Formula; Space group; System; Method; Mean atomic volume [Å3/atom]
triclinic IAtCl2; P-1, triclinic; under 1.5 GPa pressure; PET-MAD-S 1.6+D3(BJ) (machine-learned potential); 31.3
orthorhombic CoAgRu; Pmm2, orthorhombic; -; r2SCAN; 14.2